DFT results

monoclinic PdAg<sub>2</sub>Au<sub>8</sub> (C2/m)
functional: r²SCAN
E<sub>f</sub>: -0.07 eV per atom

tetragonal Hf<sub>2</sub>TaZn (P4/mmm)
functional: r²SCAN
5d-projected electron count per Hf site in the occupied bands: 3.2
occupied Hf 5d band center relative to the Fermi level: -1.83 eV
5d-projected electron count per Ta site in the occupied bands: 4.0
occupied Ta 5d band center relative to the Fermi level: -1.70 eV
3d-projected electron count per Zn site in the occupied bands: 9.9
occupied Zn 3d band center relative to the Fermi level: -7.28 eV

orthorhombic SrCo<sub>2</sub>Ga<sub>5</sub> (Immm)
functional: r²SCAN
stiffness coefficient c<sub>44</sub>: 31.1 GPa
stiffness coefficient c<sub>55</sub>: 39.2 GPa
stiffness coefficient c<sub>66</sub>: 57.9 GPa

Sc3FeAg (P21/m)
functional: r²SCAN
Fe local moment: 2.24 μB
Ag local moment: -0.03 μB

triclinic C<sub>14</sub>H<sub>4</sub>N<sub>4</sub>F<sub>6</sub> (P-1)
functional: HSE
calculated E<sub>gap</sub>: 3.38 eV

orthorhombic La<sub>4</sub>BiNSe<sub>2</sub> (Cmcm)
functional: r2SCAN+rVV10
lanthanum 5d density of states at the Fermi energy per eV per lanthanum atom: 0.85
lanthanum 4f density of states at the Fermi energy per eV per lanthanum atom: 0.11
bismuth 6s density of states at the Fermi energy per eV per bismuth atom: 0.013
bismuth 6p density of states at the Fermi energy per eV per bismuth atom: 0.052
nitrogen 2p density of states at the Fermi energy per eV per nitrogen atom: 0.14
selenium 4p density of states at the Fermi energy per eV per selenium atom: 0.042

hexagonal SrLa<sub>2</sub>In<sub>6</sub> (P6/mmm)
functional: r²SCAN
5d-projected electron count per La site in the occupied bands: 2.2
occupied La 5d band center relative to the Fermi level: -1.80 eV
4f-projected electron count per La site in the occupied bands: 0.1
occupied La 4f band center relative to the Fermi level: -1.29 eV
5s-projected electron count per In site in the occupied bands: 1.1
occupied In 5s band center relative to the Fermi level: -6.02 eV

orthorhombic Sc<sub>5</sub>SbTe<sub>4</sub> (Immm)
functional: r2SCAN+rVV10
E<sub>f</sub>: -1.27 eV per atom